Computed values

- MgGeN2 (space group P3m1), (11-20) surface, 4.9 Å film: HSE06@PBE IP 6.08 eV
- 3R-MoSe2 (space group R3m), sheet, 1 layer: PBE+D3(BJ) IP 5.29 eV
- ordered MgTe0.25Se0.75 (space group #160), (11-20) facet, t_film = 4.3 Å: PBEsol IP 6.07 eV
- In2Ga2AlAs5 (space group R3m), (11-20) surface, 6.3 Å film: PBE IP 5.04 eV
- cubic BAs (space group #216), (110) facet, t_film = 11.8 Å: LAK IP 5.40 eV
- BaCu2S2 (space group #139), (100) facet, t_film = 7.7 Å: PBE IP 3.72 eV
- BaSeO3 (space group #11), (010) facet, t_film = 5.6 Å: HSE06@PBE IP 7.27 eV
- ordered InSe0.5S0.5 (space group #6), two-dimensional crystal, 1-layer slab: HSE06 IP 6.64 eV
- Sn3S2Se4 (space group #8), two-dimensional crystal, 1-layer slab: r2SCAN+rVV10 (remark: doubtful) IP 6.28 eV
- GeSi5 (space group #44), (010) facet, slab thickness 11.6 Å, H-passivated: PBE0@PBE IP 5.25 eV
- ordered GaP0.5As0.5 (space group #156), (11-20) facet, t_film = 3.9 Å: PBE IP 5.69 eV
- GeBiSbTe4, two-dimensional crystal: SCAN (remark: doubtful) IP 4.66 eV